Calculated properties

When an O atom (bonded to 2 In and 1 Zn at 1.90 to 2.13 Å) in a-InGaZnO$_{4}$ cooled at a rate of 270 × 10¹² K/s (defect-free, melt-quenched sample 4) is calculated with DFT (r2SCAN) (remark: such values missed their lab check; a learned potential made the glass), the oxygen-17 quadrupolar coupling C_Q is 4.19 MHz and the η (EFG) is 0.25.